First-principles data

compound	space group	case	theory	result	experiment
GeWO₄	Cc, monoclinic	-	r2SCAN+D4 with independent particles and r2SCAN+D4's gap	electronic permittivity by independent particles 6.54; spread of the onset of absorption between polarisations 0.29 eV	-
BiClF₂	P3̄m1, trigonal	-	r2SCAN+rVV10	formation energy -2.1 eV per atom	-
Ca₃SnH₂	Cmcm, orthorhombic	-	r2SCAN with independent particles and G0W0's gap	electronic permittivity by independent particles 10.25	-
D022 NbPd3	I4/mmm	-	r2SCAN, from the optical spectrum	plasma energy of the free electrons 4.52 eV	-
Heusler Ru₂VSi	-	-	r2SCAN, from the Fermi surface	mean plasma frequency 2.18 eV	-
ZrCo₃B₂	P6/mmm, hexagonal	-	r²SCAN	formation energy -0.5 eV per atom	-
barium nonahydridorhenate	P6₃/mmc, hexagonal	-	r²SCAN	static dielectric constant 10	-
YRh₂In	Fm3̄m, cubic	-	r²SCAN	phonon-limited resistivity at 300 K along the best direction in r2SCAN 16.02 μΩ cm; ratio of the highest to the lowest resistivity by direction in r2SCAN 1; phonon-limited resistivity at 77 K by Ziman's formula in r2SCAN 2.73 μΩ cm; rise of the phonon-limited resistivity with temperature at 300 K in r2SCAN 0.355 % per K; Drude lifetime of the electrons at 300 K 35.5 fs; plasma energy in r2SCAN 2.93 eV	-
LiClF₂	I4̄2d, tetragonal	-	r2SCAN+rVV10	volume 15 Å³ per atom	-
lead(II) oxide	Pbcm, orthorhombic	-	HSE06	net magnetic moment 0.0 μB per atom	-
Ru₂Os₃AlB₄	Pmmm, orthorhombic	-	r²SCAN	density 12.81 g/cm³; cohesive energy 6.76 eV/atom; states at Fermi level 0.341 per eV per atom	-
NbCu₂Ga₅	I4/mmm, tetragonal	-	r²SCAN	formation energy -0.1 eV per atom	-
Nb2O5	Pbam	-	HSE06	calculated least direct gap 3.18 eV; density 5.17 g/cm³; energy above competing phases 51 meV/atom	Nb2O5 (monoclinic): density = 4.6 g/cm³; Nb2O5 (orthorhombic, Pbam): band gap = 3.5 eV
YVO4	I41/amd	temperature: 300	r²SCAN	lattice thermal conductivity in its best direction at 300 K by the Boltzmann equation in r2SCAN 11.29 W/(m K); mean lattice thermal conductivity with one isotope of each element at 300 K by the Boltzmann equation in r2SCAN 9.19 W/(m K); share of the heat-carrying phonons' scattering that is by four-phonon collisions at 300 K by the Boltzmann equation in r2SCAN 8 %; free path beyond which half of the heat is carried at 300 K by the Boltzmann equation in r2SCAN 23.8 nm	-
NaZnP	P4/nmm	-	r2SCAN, of the electrons alone, at long wavelengths	refractive index 2.804; birefringence 0.456	-
potassium niobate	R3m, rhombohedral	-	r²SCAN	density 2.15 g/cm³; energy above competing phases 795 meV/atom; cohesive energy 5.14 eV/atom	KNbO3 (distorted perovskite, Amm2): density = 4.62 g/cm³